SnS$_2$/SnSe$_2$ vdW heterojunction / r²SCAN+rVV10 with HSE06 band edges / band offset CBM(SnS$_2$) − CBM(SnSe$_2$): 0.135 eV
Zn$_4$Sb$_2$O$_9$ [#165] / G0W0@r²SCAN / theoretical E$_g$ (G0W0): 3.43 eV
SrBeSiO$_4$ [#91] / r2SCAN / strain ε of the best symmetry-retaining coincidence lattice with Si(001): 0.8 % / MCIA on the silicon (001) substrate for mismatch up to 2%: 15 Å² / ε$_{misfit}$ for the best simple lattice match to Si(001) without symmetry breaking: 0.8 % / strain ε at the optimal simple lattice match with Si(001): 0.8 %
IrO$_2$ (100) on top of BeTe (110) / r²SCAN+rVV10 with HSE06 band edges (remark: this method failed a lab check: a barrier's change between two metals on one substrate) / Schottky barrier to the conduction band: 1.58 eV / Schottky barrier to the valence band: 0.803 eV
OsSi (100)/RuSi (100) interface / r²SCAN+rVV10 / ideal work of separation (W$_{sep}$): 5.36 J/m2 / shortest film–substrate distance: 2.37 Å / interface dipole: 0.214 eV
Ga on Si(111) / r²SCAN with HSE06 band edges / Schottky barrier to the conduction band: 0.793 eV / Schottky barrier to the valence band: 0.326 eV; vs experimental value: Ga on Si: Schottky barrier for electrons = 0.78 eV (single crystal, (111) face, 298 K, cleaved surface, 1 monolayer Ga coverage)
PtSeS/MoSeTe vdW heterojunction / r²SCAN+rVV10 / binding energy per unit area: 16.5 meV/Å^2 / interlayer distance: 3.59 Å / interface dipole: 0.279 eV
LiCa2YZr2Ti2O12 [P42] / r2SCAN / atomic volume: 12 Å^3/atom
InGaSb$_2$ (100) [zincblende (110)]/ZnSe (110) / r²SCAN+rVV10 with HSE06 band edges / band offset VBM(InGaSb$_2$) − VBM(ZnSe): 1.32 eV / band offset CBM(InGaSb$_2$) − CBM(ZnSe): -0.911 eV
Cd$_2$In$_3$Sn$_3$O$_{12}$ [#146] / r2SCAN / ρ$_{calc}$: 7.16 g/cm^3 / decomposition energy (negative if stable): 50 meV/atom / E$_{coh}$: 4.34 eV/atom / DOS at E$_F$: 0.05 per eV per atom
ErOsIr [Imma], partner: Cu(001) / r²SCAN+rVV10 / work of adhesion to Cu(001) (r2SCAN+rVV10): 3.89 J/m2 / ratio of work of adhesion to work of cohesion for the interface with Cu(001) (DFT, r2SCAN+rVV10): 0.95
Mo (110)/MgF$_2$ (100) interface, fit 2 / r²SCAN+rVV10 / shortest film–substrate distance: 2.23 Å / interface dipole: 0.00227 eV
Sb (0001)/Ta$_2$O$_5$ (111) interface / r²SCAN+rVV10 / interfacial distance: 2.45 Å
PtSe$_2$ (0001) on top of MgBr$_2$ (0001), fit 2 / r²SCAN+rVV10 with HSE06 band edges (remark: this method failed a lab check: a barrier's change between two metals on one substrate) / Schottky barrier to the conduction band: 2.43 eV / Schottky barrier to the valence band: 3.03 eV
Nd (0001)/AlN (10-10) interface / r²SCAN+rVV10 (remark: this method failed a lab check: work of separation) / ideal work of separation (W$_{sep}$): 2.44 J/m2
Nb$_3$Pt (100)/ZnSiN$_2$ (010) interface / r²SCAN+rVV10 (remark: this method failed a lab check: work of separation) / ideal work of separation (W$_{sep}$): 3.45 J/m2
V contact on CdSe (10-10) / r²SCAN with HSE06 band edges (remark: this method failed a lab check: a barrier's change between two contacts on one III–V crystal; this method failed a lab check: a barrier's change between two nitrides or other such compounds on Si or Ge) / Schottky barrier to the conduction band: -0.344 eV / Schottky barrier to the valence band: 1.76 eV
Pt (100)/Co$_2$MnGa (100) interface, fit 2 / r²SCAN+rVV10 / ideal work of separation (W$_{sep}$): 5.98 J/m2 / shortest film–substrate distance: 2.56 Å / Φ(Pt) − Φ(Co$_2$MnGa): 1.38 eV
1L PtSe$_2$/Ti$_3$C$_2$Cl$_2$ interface / r²SCAN+rVV10 / unrelaxed work of separation W$_{sep}$: 0.244 J/m2 / interlayer distance: 3.42 Å / work function Φ of the contact: 4.52 eV / sheet-induced vacuum level shift: 0.153 eV
KF (100)/Ba$_2$ZrO$_4$ (001) / r²SCAN+rVV10 with HSE06 band edges / band offset VBM(KF) − VBM(Ba$_2$ZrO$_4$): -3.52 eV / band offset CBM(KF) − CBM(Ba$_2$ZrO$_4$): 0.269 eV
PtTeS/MoSeTe vdW heterojunction / r²SCAN+rVV10 (remark: unreliable, as it has next to no gap) / binding energy per unit area: 17.5 meV/Å^2 / interlayer distance: 3.49 Å / interface dipole: 0.490 eV
LaGa$_2$ (10-11)/c-BN (110) interface / r²SCAN+rVV10 (remark: this method failed a lab check: work of separation) / ideal work of separation (W$_{sep}$): 1.01 J/m2
ZnCl$_2$ (010)/cubic ZnS (110) / r²SCAN+rVV10 with HSE06 band edges / band offset VBM(ZnCl$_2$) − VBM(ZnS): -1.83 eV / band offset CBM(ZnCl$_2$) − CBM(ZnS): 0.338 eV
BaSr$_2$Cu$_2$Sc$_2$O$_5$S$_2$ [#139] / r2SCAN / formation energy: -2.7 eV/atom